Calculated properties

crystal  space group  system  theory  remark  result
amorphous indium gallium zinc oxide with an atomic ratio of In:Ga:Zn = 1:4:1  -  O atom (bonded to 2 Ga and 1 Zn; 2.88 Å from the defect) at an O vacancy holding two H (charge 0; as two H on metals; the missing O was bonded to 3 Ga; nearest metals Ga at 2.1 Å, Ga at 2.3 Å, Ga at 2.9 Å, Zn at 3.0 Å and Ga at 3.2 Å)  HSE06 on r2SCAN geometries  such values missed their lab check; a learned potential made the glass; includes a lasting rearrangement of the glass  ¹⁷O quadrupole coupling C_Q (eQV_zz/h) 5.50 MHz
amorphous In-Zn-O with In:Zn = 5:1  -  O atom (bonded to 3 In and 1 Zn; 3.88 Å from the defect) at an O vacancy (charge +2; the missing O was bonded to 3 In; nearest metals In at 2.5 Å, In at 2.6 Å, In at 2.6 Å, In at 3.4 Å and In at 3.4 Å)  r2SCAN  such values missed their lab check; a learned potential made the glass  ¹⁷O quadrupole coupling C_Q (eQV_zz/h) 2.57 MHz; quadrupolar asymmetry 0.75
Ru(0001) with no preadsorbed species  -  band of the rock of CH2 bonded to three Ru (mixed with the wag of CH2 bonded to three Ru; one mode per cell) at the reacting site after the step Me* → CH2* + H* (earlier: Me is adsorbed alone), 1.0 nm² cell  r2SCAN+rVV10  such values missed their lab check in r2SCAN+rVV10; the product may have lower forms  ω_harm 687 cm⁻¹
HfO2  Pca21  N on O's site next to Y on Hf's site, charge 0, at a 3-fold site of O, C1 symmetry, local vibrational mode: the only one  HSE06 at r2SCAN's lattice  its lab check passed, but had no case like this; may lie within the host's longitudinal optical band  harmonic vibrational wavenumber 870 cm⁻¹
beta-Ga₂O₃  C2/m  Se(O), on the O site with 3 Ga neighbours at a mean 1.91 Å, net spin 0 μB at charge +2 and 1 μB at charge +1  HSE06  a lower electronic state was found; one charge is never the lowest (negative U); such values missed their lab check  Franck–Condon shift dFC in charge state +2, from the geometry of charge state +1 2.18 eV
Ge(110), with one H on each top Ge atom, after adsorbing 26.5 O per nm²  -  1.36 nm² cell  r2SCAN+rVV10  a rebuilt layer, which a real surface needn't reach; from a provisional projection  mean ICOHP in the starting surface of the germanium–germanium back bonds that remain intact, surface Ge subsequently bonded to 3 added O -5.31 eV; ⟨ICOHP⟩ of intact Ge–Ge backbonds, after modification, surface Ge with 3 added O -5.46 eV
zinc-blende Si₀.₅Ge₀.₅  F4̄3m  (Hᵢ–Oᵢ) defect complex, an ordered alloy, net spin 1 μB at charge 0 and 0 μB at charge -1  HISS  one charge is never the lowest (negative U); such values missed their lab check  vertical luminescence energy for conduction-band electron capture, initial defect charge 0 0.11 eV; E_abs for electron photoemission to the conduction band from q = -1 (vertical) 1.10 eV; vertical transition energy for radiative hole capture, initial charge state -1 0.25 eV; vertical photoionization energy for hole emission from charge state 0 1.24 eV
Cu₂Al₃  P3̄m1  off-center substitutional Cl at the Al site, the 2d Al site  RPBE  not checked against measurements; a lower pair with a displaced host atom isn't counted; only metastable, as the same atoms are lower as a pair  formation energy relative to the most stable Cl site in the extreme Cu-rich limit, where a native defect has zero formation energy 0.11 eV
ordered Hf₀.₅Zr₀.₅O₂  Pc  (Mg(Hf)–N(O)) defect complex, polar orthorhombic phase, Hf and Zr in alternate (001) planes, charge +2, spin 1/2, on the O site with 2 Hf and 1 Zr at a mean 2.11 Å, about C1 symmetry, nucleus: O with 2 Hf at 2.12 to 2.21 Å and 2 Zr at 2.13 to 2.29 Å, 2.56 Å from the atom with the most spin  PBEsol on HSE06 geometries  -  isotropic hyperfine interaction with the oxygen-17 nucleus -5.02 MHz; ¹⁷O anisotropic hfi parameter (A∥ − a)/2 -3.08 MHz; ¹⁷O CQ -1.28 MHz; Voronoi atomic spin population ρ 0.019 electrons
amorphous In-Zn oxide (In:Zn = 1:2)  -  In atom (bonded to 6 O; 3.86 Å from the defect) at interstitial H (charge -1; as a hydroxyl; nearest metals Zn at 2.3 Å, In at 2.4 Å, Zn at 2.5 Å, Zn at 2.6 Å and In at 3.1 Å)  r2SCAN  such values missed their lab check, which had only other elements; a learned potential made the glass; it may ionize in a larger cell; metals trap two of the electrons, and in HSE06 such forms are almost never as stable as charge +1; includes a lasting rearrangement of the glass  indium-115 quadrupolar coupling C_Q -167 MHz; quadrupolar asymmetry 0.28
single-layer PbS with the SnS-type structure  -  relaxed from a polar start  PBEsol  not checked against measurements; it has no polar well  calculated VBM–CBM gap 1.5 eV
amorphous indium gallium zinc oxide with an atomic ratio of In:Ga:Zn = 1:1:4  -  O atom (of a hydroxyl; neighbours Zn at 1.99 Å (which has 4 O), In at 2.17 Å (6 O), Ga at 2.27 Å (5 O); H at 0.982 Å; 0.98 Å from the defect) at interstitial H (charge +1; as a hydroxyl; nearest metals Zn at 2.3 Å, Ga at 2.6 Å, Ga at 2.7 Å, In at 2.9 Å and Zn at 2.9 Å), 1 eV broadening, energy scale calibrated to ZnO's measured peak  LAK with a full core hole on r2SCAN geometries  not checked against measurements; a learned potential made the glass  maximum cross-section σ_max of the 1st of 3 O K-edge absorption peaks 1.18 Mb; O K-edge absorption cross section at the 2nd of 3 peaks 1.36 Mb; absolute height of the 3rd of 3 oxygen K-edge absorption peaks 0.49 Mb
gaseous VCp(OH)  -  name: (cyclopentadienyl)(hydroxo)vanadium  ωB97X-D3(BJ)  -  vibrational zero-point energy 2.660 eV
otherwise clean 2×4-reconstructed GaP(001) with mixed (heteronuclear) dimers  -  reaction PH3(g) + Cl* → PH2* + HCl(g) (exchange with a surface group; the molecule's H atom bonds to the surface group's Cl atom, and the rest of the molecule stays on the surface) at a surface Ga atom, a neighbouring P bears H, 2.36 nm² cell  transition-state theory on r2SCAN+rVV10  not checked against measurements; a lower path may exist; the barrier may be largely the molecule's release from another site; the products lie above the transition state  log10 reaction rate (s⁻¹ per free site, from the gas, 1 Torr, 400 °C) -1.5; log10 reaction rate (s⁻¹ per free site, from the gas, 1 Torr, 550 °C) -0.7; log10 reaction rate (s⁻¹ per free site, from the gas, 1 Torr, 700 °C) -0.1; log10 k for the surface reaction of the adsorbed reactant (k in s⁻¹, 400 °C) 3.3; log10 k for the surface reaction of the adsorbed reactant (k in s⁻¹, 550 °C) 5.0; log10 k for the surface reaction of the adsorbed reactant (k in s⁻¹, 700 °C) 6.1
the aqueous cleavage of the Si-Ge bond of Si(GeH3)(OH)2-GeH3 (a cluster model of SiGe) by F⁻  -  4 further explicit waters, etchant at 1 mol/L, associative path  r2SCAN-D4/SMD//B3LYP-D4  this method missed its lab check; ωB97M-V's barriers for Ge and SiGe are far above those from measured etch rates  effective activation Gibbs energy at 25 °C (maximum rise above the lowest preceding minimum, reactants included) 26.4 kJ/mol; log10(k_Eyring/s⁻¹) per bond at 25 °C with 1 mol/L etchant 8.2
silanol-terminated SiO₂ (α-cristobalite, (101) face) with 4.9 single ≡Si–OH sites per nm²  -  surface O atom (bonded to Si, and to Mo of the adsorbate; 0.3 Å below the adsorbate-free surface's top heavy atom) beside the adsorbed product of the step O-MoCl4* + H2O2 → O-MoCl3(OOH)* + HCl (earlier: MoCl5 binds at O-H and loses Cl as HCl), coverage 0.61 per nm²  HSE06 ΔSCF on r2SCAN+rVV10 geometries  its lab check passed, but had no case like this; the product may have lower forms  O 1s binding energy (referenced to the vacuum level of the adsorbate-free surface, calibrated to one measured line) 537.94 eV; ΔBE(O 1s) vs. the substrate peak -0.01 eV
amorphous In-Zn-O with In:Zn = 1:1  -  O atom (bonded to 2 In and 1 Zn; to 3 In and 1 Zn without the defect; 2.91 Å from the defect) at an O vacancy holding two H (charge 0; as two H on metals; the missing O was bonded to 3 In; nearest metals In at 1.9 Å, In at 2.3 Å, In at 2.4 Å, Zn at 3.2 Å and Zn at 3.3 Å)  HSE06 on r2SCAN geometries  such values missed their lab check; a learned potential made the glass; includes a lasting rearrangement of the glass  ¹⁷O quadrupole coupling C_Q (eQV_zz/h) 1.52 MHz
4H-SiC (P63mc) with O on 2.78% of the C sites (1.3×10²¹ cm⁻³)  -  periodic array of neutral dopants, site beside 4 Si (quasi-cubic), at the undoped r2SCAN lattice, site symmetry m, no spin-orbit coupling  HSE06 on r2SCAN geometries  not checked against measurements  calculated undoped band-gap energy Eg0 3.137 eV
single scandium atom on free-standing graphene with a divacancy whose 4 rim atoms alternate N, O, N, ...  -  -  rev-vdW-DF2 on r2SCAN+rVV10 geometries  not checked against measurements; leaving the opening costs more  through-plane migration barrier across the sheet from the landing site 0.65 eV
amorphous Ga-Zn-O with Ga:Zn = 1:5  -  Zn atom (bonded to 4 O; 3.62 Å from the defect) at interstitial H (charge -1; as a hydroxyl; nearest metals Zn at 2.3 Å, Zn at 2.3 Å, Ga at 2.4 Å, Zn at 2.4 Å and Zn at 2.6 Å)  HSE06 on r2SCAN geometries  such values missed their lab check; a learned potential made the glass; it may ionize in a larger cell; metals trap two of the electrons, and in HSE06 such forms are almost never as stable as charge +1  ⁶⁷Zn C_Q 23.8 MHz
zero-bias junction of FE ZrO₂(001) (Pca2_1) with Zr-terminated ZrN(111) on both sides  -  8 cation planes thick, rock-salt ZrN strained to fit the film, abrupt single-domain model, polarization counted from cubic fluorite  RPBE on r2SCAN+rVV10 geometries  the same calculation in HSE06 missed its lab check; the electrode is strained by up to 6.2%; a band edge is near the Fermi level in r2SCAN+rVV10, so carriers may spill into the film; electrons in the film probably pin an interface's barrier  electron barrier height for polarization directed away from the interface 0.67 eV; n-type SBH (polarization into the interface) 0.13 eV
gas-phase insertion MoCp2Cl2 + SiCl2 → Mo(SiCl3)Cp2Cl  -  -  transition-state theory with Eckart tunneling on ωB97M-V//ωB97X-D3(BJ)  this method missed its lab check on rates; spin-contaminated; may be far slower at low pressure  decadic logarithm of the reaction rate constant in cm³ per molecule per second at 100 °C in the high-pressure limit -17.9; decadic logarithm of the reaction rate constant in cm³ per molecule per second at 200 °C in the high-pressure limit -17.6; decadic logarithm of the reaction rate constant in cm³ per molecule per second at 300 °C in the high-pressure limit -17.4; decadic logarithm of the reaction rate constant in cm³ per molecule per second at 400 °C in the high-pressure limit -17.2
bare (0001)-oriented cobalt surface  -  surface Co atom (bonded to 9 Co, and to I and Hf of the adsorbate; level with the adsorbate-free surface's top heavy atom; one of 2 alike) beside intact adsorbed HfI4, coverage 1.19 per nm²  r2SCAN on r2SCAN+rVV10 geometries  -  ground-state Bader charge of Co -0.09 e; Co Bader charge (core-hole state, incl. hole charge) -0.15 e; ground-state spin moment on the cobalt atom 1.68 Bohr magnetons; local spin magnetic moment on Co in the core-hole state 0.38 Bohr magnetons
Al(CH₃)₃ on Al/Ir-terminated IrAl(110) with 7.8 preadsorbed CH₃ per nm²  -  1.02 nm² cell  RPBE//rev-vdW-DF2  the same calculation in rev-vdW-DF2 missed its lab check on clean surfaces; an adsorbed state may be short-lived  E_ads (negative if bound) 0.19 eV